Simulation summary

Q: What does hybrid DFT (HSE06) give for hexagonal MoN₂ (P-6m2, hexagonal) (under 2.5 GPa)?
A: The calculated smallest valence-to-conduction band gap at the same k-point is 1.794 eV.

Task: estimate the Stillinger-Weber (force field) result for Cd5S4Te (I-4) (remark: without LO-TO splitting).
Answer: ω_max(Γ) 372 cm⁻¹